First-principles data

Tl2CrMnCl6 (P4/mmm, #123) by PBE → atomic volume 25 Å^3/atom
LiAu3 (I4/mmm, #139), +0.75% biaxial strain in the (001) plane by WC → calculated band-gap energy 0.0 eV